Computed values

PtC2O2Cl2 (Cmcm) (gap: HSE06, wavelength: 589, thickness: 500) was studied in r²SCAN+D4 with independent particles and HSE06's gap, where absorption reaches 1 per μm, where its photon energy at which the absorption coefficient reaches 1 μm⁻¹ equals 4.33 eV.